Calculations on one impact of a neutral 8 eV He atom on adsorbate-free W(100) (incident along the normal, on a line that passes 1.21 Å from W at the top and 1.58 Å from W at the top, slab at 0 K) with r2SCAN molecular dynamics (remark: not checked against measurements; one trajectory, not a mean) yield a number of ruptured substrate bonds in the final configuration of 0.00. Calculations on polar o-ZrO2 with 6.25% of the cations replaced by Er and 1.56% of the O sites left vacant as compensation ((111)-oriented film, ε = +2% (biaxial), one Zr30Er2O63 special quasirandom structure, monodomain, x1 along the long cell axis, x3 along P referenced to fluorite) with PBEsol (remark: not checked against measurements) yield a piezoelectric coefficient e33 of -1.28 C m⁻², a piezoelectric coefficient e31 of -1.92 C m⁻², a piezoelectric coefficient e32 of -1.93 C m⁻², a piezoelectric coefficient e15 of -0.29 C m⁻² and a piezoelectric coefficient e24 of 0.83 C m⁻². Calculations on Cl2 adsorbed on Si(100)-(2×1), with one H on each dimer atom (coverage 0.85 per nm², reacted: split into 2 × Cl (on Si), 1 Cl-Cl bond opened) with ωB97M-V//r2SCAN+rVV10 (remark: not checked against measurements; other products may be lower) yield a reactive adsorption energy relative to the gas-phase molecule (negative = exothermic) of -3.75 eV. With HSE06, we obtain for Hf3As2 (#62) (r²SCAN geometry, b < c < a setting) a resistivity–mean free path product for transport along a, constant-λ approximation of 37.0 ×10⁻¹⁶ Ω m², a (ρ₀λ)_b, constant mean free path of 34.7 ×10⁻¹⁶ Ω m², a resistivity–mean free path product for transport along c, constant-λ approximation of 30.0 ×10⁻¹⁶ Ω m² and a resistivity scaling figure of merit ρλ (constant-λ approximation, from orientation-averaged σ) of 33.6 ×10⁻¹⁶ Ω m². With transition-state theory on ωB97M-V//r2SCAN+rVV10, we obtain for the reaction [C5H7O2]* + Hf(MeCp)2Me2 → Me* + [C5H7O2]Hf(MeCp)2Me (Hf(MeCp)2Me2 = dimethylbis(methylcyclopentadienyl)hafnium) at a full inhibitor layer of acetylacetone (enol) (bound by Hacac + NH2* → C5H7O2* + NH3; 3.4 per nm²), less one molecule per cell, on amorphous Si3N4 with 4.3 NH2 and 4.3 NH per nm² (1.16 nm² cell, gas at 10 Pa) (remark: not checked against measurements; from a constrained structure, not a true saddle; its edge-sharing tetrahedra may be unusually reactive; one patch of a glass that a learned potential made; the slab has a lower form; with estimated vibrations) a log10 of the forward rate constant from the adsorbed state (s⁻¹) at 250 °C of -29.5. With r2SCAN, we obtain for polar o-Hf0.5Zr0.5O2 with 6.25% of the cations replaced by Gd and 1.56% of the O sites left vacant as compensation ((111)-oriented film at +1% biaxial strain, single Hf15Zr15Gd2O63 special quasirandom structure) (remark: not checked against measurements) an a-axis length of 5.302 angstrom, a b-axis length of 5.094 angstrom and a unit-cell parameter c of 5.129 angstrom. Calculations on the inversion domain boundary of the type IDB* on (10-10) in AlN (P63mc) (repeated every 30 Å) with HSE06 on r2SCAN geometries (remark: not checked against measurements) yield a calculated BGN of 0.085 eV, a ΔE_VBM (E_VBM minus that of the perfect crystal) of 0.073 eV, an E_CBM − E_CBM(perfect crystal) of -0.012 eV and a calculated bandgap of the fault-free crystal of 5.596 eV. Calculations on titanium in an interstitial position (Ti_i) in bixbyite diindium trioxide (μ_i = μ_i(pure element) for every species) with r2SCAN with HSE06 band edges (remark: a lower state may be missing; an unsure finite-size correction; not checked against measurements) yield a defect formation enthalpy with the Fermi energy at midgap of -5.08 eV and a lowest-formation-energy charge state at midgap of 4 e. Calculations on a vacancy–hydrogen defect pair (Vac_Ga–H_i) in InGaZnO4 (indium gallium zinc oxide) (#10) (ordered-cation model, N↑ − N↓ equivalent to 0 μB at q = 0 and 1 μB at q = -1, q = 0 not in its lowest-energy configuration but a metastable one) with DD-r2SCAN (remark: one charge is never the lowest (negative U); a lower electronic state was found; such values missed their lab check) yield a relaxation energy in charge state 0, from the equilibrium geometry of charge state -1 of 0.79 eV, a dimensionless Huang–Rhys coupling constant S for the defect relaxing in charge state 0 from its charge -1 geometry of 25, an energy of the effective phonon mode at charge 0, 1D configuration coordinate for the 0/-1 transition of 25 meV, a relaxation energy in charge state -1, from the equilibrium geometry of charge state 0 of 0.92 eV, a dimensionless Huang–Rhys coupling constant S for the defect relaxing in charge state -1 from its charge 0 geometry of 31 and an energy of the effective phonon mode at charge -1, 1D configuration coordinate for the 0/-1 transition of 24 meV. With r2SCAN+rVV10, we obtain for TiCl4/GaN(0001) with NH2 and NH3 on the top-layer Ga atoms in a 3:1 ratio (adsorbed as the whole molecule, 0.95 per square nanometre) (remark: not checked against measurements; the slab has an unscreened polarization field) an adsorption energy (negative if bound) of -0.46 eV. With r2SCAN+rVV10, we obtain for Ru_4 cluster on the clean Ti-terminated TiN(111) surface (minimum-energy configuration found, non-reacted with the surface) (remark: this method missed its lab check; a larger cell may hold a lower, longer shape; the slab's magnetism may be an artefact) a formation energy per atom with respect to bulk metal of 0.28 eV, an E_bind per atom, free-atom reference (positive = stable) of 6.39 eV and a dissociation energy into adsorbed 2-atom and 2-atom clusters of 0.21 eV. With LAK on r2SCAN geometries, we obtain for an O atom (bonded to 1 Ga and 3 Zn at 1.83 to 2.20 Å) in non-crystalline Ga-Zn oxide of metal composition Ga:Zn = 1:1 (non-defective cell, melt-quench realization 2) (remark: such values missed their lab check; a learned potential made the glass) a ¹⁷O NMR quadrupolar coupling parameter C_Q of -1.30 MHz.